{"compound": "cubic CdTe", "experiment": "shear modulus = 13.9 GPa (polycrystal), Young's modulus = 37 GPa (zincblende)", "method": "r2SCAN", "shear modulus G [GPa]": 14, "Young's modulus [GPa]": 38}
{"compound": "CaBi2O4", "space_group": "I4/mmm", "method": "r2SCAN+rVV10", "shear modulus G [GPa]": 31, "Young's modulus [GPa]": 79}
{"compound": "Na2Mo6Se3S3", "space_group": "P31m, trigonal", "method": "r2SCAN+rVV10", "shear modulus G [GPa]": 26, "Young's modulus [GPa]": 68}
{"compound": "CoSbS3", "space_group": "R-3, rhombohedral", "method": "r2SCAN", "shear modulus G [GPa]": 18, "Young's modulus [GPa]": 45}
{"compound": "LiSrCdAsS", "space_group": "P-3m1, trigonal", "method": "r2SCAN+rVV10", "shear modulus G [GPa]": 32, "Young's modulus [GPa]": 79}
{"compound": "W6MoSe6S8", "space_group": "R3, rhombohedral", "method": "r2SCAN+rVV10", "shear modulus G [GPa]": 38, "Young's modulus [GPa]": 92}
{"compound": "Mn2Ti3SnO12", "space_group": "P2_1, monoclinic", "method": "r2SCAN+U", "shear modulus G [GPa]": 108, "Young's modulus [GPa]": 278}
{"compound": "HfNb4C3NH", "space_group": "Cm, monoclinic", "method": "PBEsol", "shear modulus G [GPa]": 175, "Young's modulus [GPa]": 432}
{"compound": "Zr5Ta4C5N4", "space_group": "I4/mmm, tetragonal", "method": "r2SCAN", "shear modulus G [GPa]": 179, "Young's modulus [GPa]": 440}
{"compound": "HgZn3", "space_group": "P6_3/mmc, hexagonal", "method": "r2SCAN", "shear modulus G [GPa]": 30, "Young's modulus [GPa]": 77}
{"compound": "Ta2Te3", "space_group": "R-3m, rhombohedral", "method": "r2SCAN", "shear modulus G [GPa]": 19, "Young's modulus [GPa]": 47}
{"compound": "Y6Pd16Al7", "space_group": "Fm-3m", "method": "r2SCAN", "shear modulus G [GPa]": 49, "Young's modulus [GPa]": 130}
{"compound": "GdAgMg8Hg22Te32", "space_group": "Cm, monoclinic", "method": "r2SCAN+rVV10", "shear modulus G [GPa]": 13, "Young's modulus [GPa]": 35}
{"compound": "GaN", "space_group": "P63/mmc", "experiment": "GaN (P63mc): Young's modulus = 308 GPa (single crystal); GaN (hexagonal, P63mc): shear modulus = 121 GPa (Voigt average of measured single-crystal stiffnesses)", "method": "r2SCAN", "shear modulus G [GPa]": 93, "Young's modulus [GPa]": 234}
{"compound": "V5ReSi2", "space_group": "P-4b2, tetragonal", "method": "r2SCAN", "shear modulus G [GPa]": 110, "Young's modulus [GPa]": 283}
{"compound": "LiMgOF", "space_group": "P4/nmm", "method": "r2SCAN", "shear modulus G [GPa]": 92, "Young's modulus [GPa]": 219}
{"compound": "Nb4Fe6AlSi", "space_group": "P-3m1", "method": "r2SCAN", "shear modulus G [GPa]": 100, "Young's modulus [GPa]": 250}
{"compound": "LaPaO4", "space_group": "R-3m, rhombohedral", "method": "r2SCAN", "shear modulus G [GPa]": 80, "Young's modulus [GPa]": 210}
{"compound": "Sc2TaN3", "space_group": "Pnma, orthorhombic", "method": "r2SCAN", "shear modulus G [GPa]": 187, "Young's modulus [GPa]": 454}
{"compound": "KTbS2", "space_group": "R-3m, rhombohedral", "method": "r2SCAN", "shear modulus G [GPa]": 31, "Young's modulus [GPa]": 76}
{"compound": "Tl2WO6", "space_group": "P2_1/c, monoclinic", "method": "r2SCAN", "shear modulus G [GPa]": 39, "Young's modulus [GPa]": 105}
{"compound": "MnFeGa2", "space_group": "P4/mmm", "method": "r2SCAN", "shear modulus G [GPa]": 65, "Young's modulus [GPa]": 165}
{"compound": "SrBiO2I", "space_group": "Cmcm, orthorhombic", "method": "r2SCAN", "shear modulus G [GPa]": 23, "Young's modulus [GPa]": 58.2}
{"compound": "Pd2P", "space_group": "Pa-3, cubic", "method": "r2SCAN", "shear modulus G [GPa]": 5, "Young's modulus [GPa]": 16}